formula, symmetry, functional, result
RbZn4P2As, P4/mmm, PET-OMat-S (machine-learned potential), bulk modulus 37 GPa
VWCr2, Fm-3m, LDA, volume 12.4 Å³/atom
Y2GeCl2, C2/m, HSE06+D3(BJ), calculated band gap 0.36 eV
Sr2AsBr, R-3m, WC, lowest optical phonon at the zone centre (negative if imaginary) 70.85 cm⁻¹